monoclinic HfO2, Ni-for-Hf substitution, total magnetization (μB): 2 for q = -2, 1 for q = -3 by HISS + one-dimensional multiphonon theory with HSE06 coupling (remark: a lower electronic state was found; the carrier changes its orbital on the way; one vibration describes it poorly; such values missed their lab check badly, and real capture can be far faster) -> direct multiphonon capture cross-section at 300 K (electron capture at charge -2) 1.4e-23 cm²